Simulation summary

Within HSE06 hybrid DFT, orthorhombic ordered W0.5Mo0.5Ge0.5Si1.5 (Amm2) is found to have an electronic DOS in a window of about ±0.2 eV centered on the Fermi energy of 0.054 states/eV per atom.
Y3Ge2 (R-3m) was studied in rVV10, where its electronic DOS in a window of about ±0.2 eV centered on the Fermi energy equals 1.274 states/eV per atom, its elastic stiffness constant C11 equals 42.09 GPa, its elastic stiffness constant C12 equals 30.13 GPa, its elastic stiffness constant C13 equals 34.91 GPa, its elastic stiffness constant C33 equals 60.02 GPa and its elastic stiffness constant C44 equals 5.16 GPa.
Within rMS-RPBEl, tetragonal ZnLuCa (I4mm) is found to have an electronic DOS in a window of about ±0.2 eV centered on the Fermi energy of 0.802 states/eV per atom and a Fermi-surface average of v_F of 3.421 10⁵ m/s.
Within DFT (PBEsol), tetragonal Ag3ZrSc2 (P4/mmm) (on the lattice of Sc2ZrPd3) is found to have an electronic DOS in a window of about ±0.2 eV centered on the Fermi energy of 0.928 states/eV per atom, an intraband plasma frequency ω_p (isotropic average) of 4.847 eV, a free-carrier plasma energy in the ab plane of 5.139 eV, a bare c-axis plasma frequency ω_p,c of 4.201 eV, a direction-averaged ρλ of 8.941 10⁻¹⁶ Ω m² and a resistivity–mean free path product in the basal plane of 7.925 10⁻¹⁶ Ω m².
Within HSE12s, orthorhombic SnNi2Y2 (Immm) is found to have an electronic DOS in a window of about ±0.2 eV centered on the Fermi energy of 0.347 states/eV per atom.
Within DFT (PBEsol), tetragonal CuPt3 (I4/mmm) is found to have an electronic DOS in a window of about ±0.2 eV centered on the Fermi energy of 1.234 states/eV per atom, an intraband plasma frequency ω_p (isotropic average) of 4.946 eV, a free-carrier plasma energy in the ab plane of 5.208 eV, a bare c-axis plasma frequency ω_p,c of 4.376 eV, a direction-averaged ρλ of 7.534 10⁻¹⁶ Ω m² and a resistivity–mean free path product in the basal plane of 6.823 10⁻¹⁶ Ω m².
Within DFT (PBEsol), tetragonal Zn4Cu2Fe (I4/mmm) is found to have an electronic DOS in a window of about ±0.2 eV centered on the Fermi energy of 0.586 states/eV per atom, a spin polarisation near the Fermi level of -38.21 % and a maximum site-projected spin moment of 2.101 μ_B.
Within HSE06 hybrid DFT, tetragonal Pd2Ta3 (I4/mmm) is found to have an electronic DOS in a window of about ±0.2 eV centered on the Fermi energy of 0.510 states/eV per atom.
hexagonal boron phosphide (BP) (P63/mmc) (at 2 GPa) was studied in DFT (PBEsol), where its electronic DOS in a window of about ±0.2 eV centered on the Fermi energy equals 0.267 states/eV per atom and its Fermi-surface average of v_F equals 10.60 10⁵ m/s.
rhombohedral PtTe (R-3m) (-1.2% uniaxial strain along [1-100]) was studied in rVV10, where its electronic DOS in a window of about ±0.2 eV centered on the Fermi energy equals 0.514 states/eV per atom, its Fermi-surface average of v_F equals 7.316 10⁵ m/s, its E_strain equals 0.868 meV/atom and its stress along the uniaxial loading direction (positive for tension) equals -0.938 GPa.
rhombohedral FeV3Ta2 (R-3m) was studied in HSE06 hybrid DFT, where its electronic DOS in a window of about ±0.2 eV centered on the Fermi energy equals 0.498 states/eV per atom, its shear modulus (VRH average) equals 98.65 GPa, its Hill Young's modulus E_H equals 260.4 GPa, its elastic stiffness constant C11 equals 353.9 GPa, its elastic stiffness constant C12 equals 162.6 GPa and its elastic stiffness constant C13 equals 187.6 GPa.
Within v2-sregTM, CuAl2-type NiZr2 is found to have an electronic DOS in a window of about ±0.2 eV centered on the Fermi energy of 1.036 states/eV per atom.